DFT results

Q: What does HSE give for double perovskite La2CoTiO6?
A: The calculated least direct gap is 3.92 eV.